DFT results

1. a-Ga-Zn-O (cation ratio Ga:Zn = 2:1), Ga atom (bonded to 5 O at 1.86 to 2.09 Å), quenched structure 3, no defects: r2SCAN with semicore states (remark: such values missed their lab check; a learned potential made the glass) ⁷¹Ga quadrupolar coupling constant C_Q -12.4 MHz
2. amorphous indium gallium zinc oxide with an atomic ratio of In:Ga:Zn = 2:3:1, Ga atom (bonded to 4 O; 2.77 Å from the defect) at an O vacancy (charge +2; the missing O was bonded to 3 In; nearest metals In at 2.2 Å, In at 2.4 Å, In at 2.7 Å, Ga at 2.8 Å and Zn at 3.3 Å): HSE06 on r2SCAN geometries (remark: such values missed their lab check; a learned potential made the glass) ⁷¹Ga quadrupolar coupling constant C_Q 11.9 MHz